Simulation summary

Q: What does HSE06 give for V_O defect in amorphous InGaZnO4 with a low density of 5.24 g/cm³ (number of atoms: 168, sample index: 6) (remark: a learned potential made the glass; not checked against measurements; corrected for the glass's own relaxation)?
A: The percolation barrier for migration, referenced to the deepest site, charge +2 is 1.87 eV.